Calculated properties

| crystal | system | method | remark | thermochemical threshold energy at 0 K [eV] |
|---|---|---|---|---|
| dissociative electron attachment to gas-phase GeCl2(PH3) producing GeCl2⁻ and PH3 | - | B2GP-PLYP-D3(BJ)//ωB97X-D3(BJ) | not checked against measurements | -0.98 |
| the gas-phase dissociative electron attachment e⁻ + Zn(NHtBu)2 → Zn(NHtBu)⁻ + NHtBu | - | B2GP-PLYP-D3(BJ)//ωB97X-D3(BJ) | not checked against measurements | 2.19 |
| the gas-phase ion-pair formation e⁻ + SiCl3(Me-amd) → SiCl2(Me-amd)⁺ + Cl⁻ + e⁻ | Me-amd: N,N'-dimethylacetamidinato | ωB97M-V//ωB97X-D3(BJ) | not checked against measurements | 5.86 |
| electron-impact ion-pair formation from gas-phase TiOF giving TiF⁺ and O⁻ | - | PBE0-D3(BJ)//ωB97X-D3(BJ) | not checked against measurements | 12.19 |
| gas-phase dissociative electron attachment e⁻ + SiH2(tBu) → SiH(tBu) + H⁻ | - | r2SCAN-D4//ωB97X-D3(BJ) | not checked against measurements | 2.40 |
| electron-impact ion-pair formation from gas-phase IrOF giving IrF⁺ and O⁻ | - | CCSD(T)//ωB97X-D3(BJ) | not checked against measurements; some of this molecule's thresholds have a large triples correction; includes a large, rough spin-orbit shift | 14.11 |
| gas-phase DEA channel CH2OH + e⁻ → CH2 + OH⁻ | parent molecule: hydroxymethyl radical | r2SCAN-D4//ωB97X-D3(BJ) | not checked against measurements | 2.77 |
| formation of the loosely bound complex NiCl(OH2)⁻ and a free Cl atom by DEA to NiCl2(OH2) in the gas phase | - | CCSD(T)//ωB97X-D3(BJ) | not checked against measurements; a ground state's spin is unsure; an electronic state is unsure | 2.90 |
| gas-phase dissociative ionization e⁻ + SnHEt → SnH⁺ + C2H5 + 2 e⁻ | - | B2GP-PLYP-D3(BJ)//ωB97X-D3(BJ) | not checked against measurements | 9.36 |
| dissociative ionization of gaseous CF3SO3H by electron impact to give rearranged CF3SO3⁺, neutral H and 2 outgoing electrons | parent molecule: trifluoromethanesulfonic acid | ωB97M-V//ωB97X-D3(BJ) | not checked against measurements | 13.13 |
| the gas-phase dissociative electron attachment e⁻ + SiCl2(NH3) → SiCl(NH3) + Cl⁻ | - | CCSD(T)//ωB97X-D3(BJ) | not checked against measurements | 0.90 |
| gas-phase dissociative ionization e⁻ + SbH2(OiPr) → SbH(OiPr) + H⁺ + 2 e⁻ | - | r2SCAN-D4//ωB97X-D3(BJ) | not checked against measurements | 16.23 |